corundum (Al2O3), O_i defect, charge +1, spin 1/2, about C1 symmetry, nucleus: Al with 6 O at 1.75 to 1.94 Å, 1.76 Å from the atom with the most spin
functional: r2SCAN on HSE06 geometries
quadrupole coupling eQVzz/h of ²⁷Al: -12.4 MHz
net spin on the atom (in its Voronoi cell): -0.006 electrons